* Ge2SnTe4 (space group C2/m), (110) surface, 15.5 Å film: GGA-PBEsol density of states within about 0.2 eV of the Fermi energy 0.350 states/eV per atom
* LiSb3O4Cl2 (space group #38): GGA-PBEsol transverse acoustic velocity vT in polycrystalline form 2.278 km s⁻¹, Debye temperature from elastic constants 299.4 K
* Pt2ZnGa2 (space group P-3m1): r²SCAN density of states within about 0.4 eV of the Fermi energy 0.291 states/eV per atom
* RhPCl2 (space group #156), two-dimensional (2D) nanosheet, 1 layer: r2SCAN+rVV10 (remark: doubtful) electron affinity χ 5.11 eV
* Cu-Ga-Al compound Cu8GaAl2 (space group #2), (100) face, 3.5 Å film: r²SCAN E_surf 1.73 J/m^2
* TiCu2 (space group Cmcm), (100) surface, 11.8 Å film: PET-OMAD-S (machine-learned potential) E_surf 2.20 J/m^2
* kesterite-type Cu2ZnGeTe4, substitutional chromium impurity at the germanium site (CrGe), 1 in 4: HISS (remark: doubtful: the moment doesn't fit the electron count, so bands are partly filled on this k-mesh) computed highest occupied to lowest unoccupied eigenvalue gap 0.000 eV, total spin moment ms of the cell 2.75 Bohr magnetons, max. atomic spin moment ms 3.622 Bohr magnetons
* CdHg4Se5 (cadmium mercury selenide) (space group #82): GGA-PBEsol heat of formation -0.27 eV/atom